Task: estimate the DFT-HSE06 result for Ca13Bi3Se4I9 (#146).
Answer: computed energy band gap 2.00 eV